Simulation summary

polar orthorhombic (Pca21) Hf0.5Zr0.5O2 with La on 6.25% of the cation sites and P on 6.25% of the cation sites (stress-free, one quasi-random Hf14Zr14La2P2O64 cell, single domain, axis 1 the long one and 3 along the polarization as counted from fluorite) was studied in DFT (LDA) (remark: not checked against measurements; the polar phase is strongly distorted; a more distorted form of the stress-free polar phase is lower), where its second-order elastic constant C44 equals 67 GPa, its second-order elastic constant C55 equals 32 GPa and its second-order elastic constant C66 equals 69 GPa.
Within scalar-relativistic Hartree-Fock, the Na + Ar system (two neutral atoms in free space) (most stable electronic state found, E = 0 for the dissociated atoms) (remark: not checked against measurements) is found to have an interaction energy at a separation of 0.125 Å of 10084.2 eV, an interaction energy at a separation of 0.15 Å of 7410.3 eV, an interaction energy at a separation of 0.2 Å of 4327.7 eV, an interaction energy at a separation of 0.25 Å of 2720.3 eV, an interaction energy at a separation of 0.3 Å of 1825.2 eV and an interaction energy at a separation of 0.35 Å of 1297.2 eV.
a freestanding (011)-oriented ZrO₂ thin film 8 cation layers thick, cut from the ferroelectric orthorhombic Pca2_1 phase (polar axis [001], H₂O-covered surfaces (4 H₂O/38 Å² each)) was studied in r2SCAN+rVV10 (remark: not checked against measurements), where its cation interlayer relaxation Δd_1,2 vs. bulk (counted from the P+ surface) equals -8.9 %, its cation interlayer relaxation Δd_2,3 vs. bulk (counted from the P+ surface) equals 3.9 %, its cation interlayer relaxation Δd_3,4 vs. bulk (counted from the P+ surface) equals 0.2 %, its cation interlayer relaxation Δd_4,5 vs. bulk (counted from the P+ surface) equals 1.3 %, its cation interlayer relaxation Δd_5,6 vs. bulk (counted from the P+ surface) equals 0.4 % and its cation interlayer relaxation Δd_6,7 vs. bulk (counted from the P+ surface) equals -0.6 %.
Within B3LYP-D4/C-PCM, the second transition state in the aqueous cleavage of the Si-Ge bond of Si(GeH3)(OH)2-GeH3 (a cluster model of SiGe) by F⁻ with NH4⁺ (3 further explicit waters, etchant at 1 mol/L, its parts already together, associative path; at this point: Si-Ge breaks) is found to have a r(Si–Ge_leaving) of 2.981 Å and an unsigned wavenumber of the imaginary mode of 84 1/cm.
An O atom (bonded to 2 In, 1 Ga and 1 Zn; to 1 In, 1 Ga and 2 Zn without the defect; 2.23 Å from the defect) at an O vacancy holding one H (charge -1; as H on metal; the missing O was bonded to 1 In, 1 Ga and 2 Zn; nearest metals Ga at 1.5 Å, In at 1.9 Å, Zn at 2.2 Å, In at 3.0 Å and In at 3.6 Å) in amorphous InGaZnO_x (In/Ga/Zn molar ratio 2/1/2) was studied in DFT (r2SCAN) (remark: such values missed their lab check; a learned potential made the glass; metals trap two of the electrons, and in HSE06 such forms are almost never as stable as charge +1), where its electric quadrupole coupling constant C_Q of the O-17 nucleus equals 2.41 MHz and its asymmetry ηQ of the quadrupole coupling tensor equals 0.56.
Within r2SCAN-D4/SMD//B3LYP-D4 with 12 explicit outer waters, the proton dissociation step [Pt(OH)₂(H₂O)₄]^2+ <=> [Pt(OH)₃(H₂O)₃]^+ + H^+ in water (remark: the same calculation in ωB97M-V/SMD missed its lab check; the method's mean absolute error on like measurements is 2.6 log units) is found to have a −log Ka at 25 °C of -2.6.
Ir–(cyclic C(CH₂)CHCHCHCH) fragment on the Ir(211) surface was studied in rev-vdW-DF2 (remark: this method missed its lab check), where its formation energy (reference species: Ir(s), CH₄(g), H₂(g)) equals 3.88 eV.
A Cl atom (bonded to Si) of intact adsorbed SiCl4 on hydroxylated monoclinic HfO₂(1̄11) surface (2.3 terminal OH/nm², 2.3 bridging OH/nm²) (surface coverage 0.76 nm⁻²) was studied in HSE06 ΔSCF on r2SCAN+rVV10 geometries (remark: not checked against measurements; at best metastable, as a reacted form is lower), where its Cl 2p3/2 binding energy shift relative to Cl bonded to Si in gas-phase SiCl₄ equals -1.82 eV.
Within rev-vdW-DF2, *SiH₂N(C(CH₃)(NCH₃))(CH₃) → *Me-amd + *SiH₂ on CoSi(100) (Co/Si-term.) (Me-amd: N,N'-dimethylacetamidinate) (remark: not checked against measurements) is found to have an energy of reaction with all species adsorbed separately of -0.14 eV.
(ethylcyclopentadienyl)(pyrrolyl)ruthenium adsorbed on a full inhibitor layer of aniline (bound by aniline → C6H6N* + ½ H2; 1.9 per nm²) on pristine Ru(0001) (1.57 nm² periodic slab model) was studied in optB88-vdW//r2SCAN+rVV10 (remark: not checked against measurements; the inhibitors move aside, over an unknown barrier), where its molecular E_ads, negative for exothermic adsorption equals -1.72 eV.
Within r2SCAN molecular dynamics, one impact of a neutral 25 eV Ar atom on initially clean buckled-dimer Si(100)-p(2×2) with 10.2 Cl atoms added per nm² (incident along the normal, aimed at a point 0.1 Å from the middle of the widest gap between the top atoms, on a line that passes 0.29 Å from Cl 1.1 Å below the top and 0.60 Å from Si 3.0 Å below the top, slab at 0 K, depths below the host's highest atom, negative above it) (remark: one trajectory, not a mean) is found to have an increase in potential energy at t = 1.2 fs of -0.01 eV, an increase in potential energy at t = 7.1 fs of 0.08 eV, an increase in potential energy at t = 13.1 fs of 1.15 eV, an increase in potential energy at t = 19.4 fs of 7.32 eV, an increase in potential energy at t = 24.2 fs of 13.20 eV and an increase in potential energy at t = 34.3 fs of 6.26 eV.
Within DFT (LDA), wurtzite Al₀.₇₅Sc₀.₂₅N with Zn on 2.08% of the cation sites and O on 2.08% of the anion sites (0 GPa, one Al₃₅Sc₁₂ZnN₄₇O quasirandom supercell, spatially uniform +P to −P switching through P6_3/mmc) (remark: the same calculation in r2SCAN+rVV10 missed its lab check; real films switch at far lower fields) is found to have an intrinsic Ec from the steepest slope of the path (forward) of 13.5 MV/cm and an intrinsic coercive field for backward switching, from the steepest slope of the energy path of 13.1 MV/cm.
Within RPBE on r2SCAN+rVV10 geometries, Ag (single atom) / free-standing pristine 1L 1T-ZrS₂ (remark: the same calculation in r2SCAN+rVV10 missed its lab check) is found to have an E_ads at the most favorable site, referenced to the isolated atom, positive for binding of 0.87 eV.
A suspended 0.47 nm diameter [010]-oriented nanowire of dinickel silicide in Pnma, #62 (6 atoms per unit cell, composition Ni₄Si₂) was studied in DFT (r2SCAN) (remark: not checked against measurements), where its formation energy per atom relative to the parent bulk crystal at 0 K equals 1.353 eV/atom and its excess energy normalized by the nominal surface area at 0 K equals 2.39 J/m².
Within HSE06 on r2SCAN geometries, an O atom (bonded to 1 Ga and 2 Zn at 1.77 to 1.99 Å) in low-density amorphous InGaZnO₄ (5.53 g/cm³) (quenched structure 3, no defects) (remark: such values missed their lab check; a learned potential made the glass; the sign means little, as η is near 1) is found to have an electric quadrupole coupling constant C_Q of the O-17 nucleus of -5.06 MHz.
the gas-phase reaction Ga(OtBu) → Ga(OH) + Me2C=CH2 was studied in PBE0-D3(BJ) (remark: not checked against measurements), where its ΔrH(298 K) equals 65.0 kJ/mol and its entropy of reaction, ΔS_rxn (T = 298 K, P = 1 bar) equals 162 J/(mol K).